Bi3O3S in R-3 by r²SCAN (remark: has imaginary modes) -> phonon ω_min (imaginary modes negative) -42 1/cm
Ba2SnF8 in C2/m by r²SCAN (remark: has imaginary modes) -> phonon ω_min (imaginary modes negative) -20 1/cm, highest phonon frequency ω_max 635 1/cm, highest longitudinal-optic mode frequency at the Brillouin zone centre 635 1/cm
Rb3MnF7 in P4/mbm by r2SCAN+U (remark: has imaginary modes) -> phonon ω_min (imaginary modes negative) -24 1/cm, highest phonon frequency ω_max 678 1/cm, highest longitudinal-optic mode frequency at the Brillouin zone centre 670 1/cm
Cs2NaBiCl6 in Fm-3m by r2SCAN+rVV10 (remark: has imaginary modes) -> phonon ω_min (imaginary modes negative) -18 1/cm, highest phonon frequency ω_max 297 1/cm